{"compound": "Ta3SiN (001) surface", "space_group": "Cmcm", "system": "terminated by TaSi over Ta", "method": "r2SCAN", "workfunction [eV]": 3.81}
{"compound": "CaCrOTe2 (100) surface", "space_group": "C2/m", "system": "terminated by Ca over OTe", "method": "r2SCAN", "workfunction [eV]": 4.05}
{"compound": "A15 V3Co (111) surface", "system": "terminated by Co over 3 V", "method": "r2SCAN", "workfunction [eV]": 3.93}
{"compound": "Au3In", "space_group": "Pmmn", "system": "(001) surface, ending in AuIn over 2 Au", "method": "r2SCAN", "workfunction [eV]": 4.62}
{"compound": "Y2CuGe6 (100) surface", "space_group": "Amm2", "system": "terminated by CuGe4 over Y2Ge2", "method": "r2SCAN", "workfunction [eV]": 4.89}
{"compound": "Ti6Si2P (11-21) surface", "space_group": "P-62m", "system": "terminated by 2 Si over 2 Ti", "method": "r2SCAN", "workfunction [eV]": 4.42}
{"compound": "Ba2CoRhGa6 (10-11) surface", "space_group": "R-3m", "system": "terminated by Rh over Ga", "method": "r2SCAN", "workfunction [eV]": 3.70}
{"compound": "CaMg2Ag2Sn2 (10-11) surface", "space_group": "R-3m", "system": "terminated by a half layer of Sn over Mg", "method": "r2SCAN", "workfunction [eV]": 3.80}
{"compound": "Nd3S4 (211) surface", "space_group": "I-43d", "system": "terminated by a half layer of S over S and Nd", "method": "r2SCAN", "workfunction [eV]": 3.57}
{"compound": "YMgAu2", "space_group": "Fm-3m", "system": "(111) surface, ending in Au over Y", "method": "r2SCAN", "workfunction [eV]": 3.81}
{"compound": "Cu5Zn2Ga2 (510) surface", "space_group": "C2/m", "system": "terminated by Ga over Cu5Zn2", "method": "r2SCAN", "workfunction [eV]": 4.49}
{"compound": "cubic Laves phase YPt2 (111) surface", "system": "terminated by 3 Pt over Y", "method": "r2SCAN", "workfunction [eV]": 4.86}
{"compound": "Y4AlN3 (10-12) surface", "space_group": "P6_3/mmc", "system": "terminated by a half layer of Y over N, Al, a half layer of Y, YN, a half layer of Y, Y, 2 N, N, Al, Y, a half layer of Y and YN", "method": "r2SCAN", "workfunction [eV]": 2.80}
{"compound": "Y2Sc3Rh2 (001) surface", "space_group": "C2/m", "system": "terminated by Sc over Rh", "method": "r2SCAN", "workfunction [eV]": 2.99}
{"compound": "GdPt4In", "space_group": "F-43m", "system": "(111) surface, ending in half a plane of In over 3 Pt", "method": "r2SCAN", "workfunction [eV]": 4.52}
{"compound": "Ti5GeSb2 (100) surface", "space_group": "I4/mcm", "system": "terminated by Ti over Sb", "method": "r2SCAN", "workfunction [eV]": 4.19}